[r²SCAN+rVV10] K2MnSe2S (P-1, #2): me* = 8.10 mₑ
[r2SCAN meta-GGA] InGa4Al (C2/m, #12): In 5s PDOS per atom integrated over occupied states = 1.1, DOS-weighted average of E − EF over occupied In 5s states = -5.08 eV, In 5p PDOS per atom integrated over occupied states = 1.6, DOS-weighted average of E − EF over occupied In 5p states = -4.13 eV, Ga 4s PDOS per atom integrated over occupied states = 1.1, DOS-weighted average of E − EF over occupied Ga 4s states = -6.10 eV
[r²SCAN+U+rVV10] Ag2MoCl6 (P-1, #2): E_form = -0.87 eV per atom
[r2SCAN meta-GGA] Au3InSn (Pmmn, #59): E_form = -0.14 eV per atom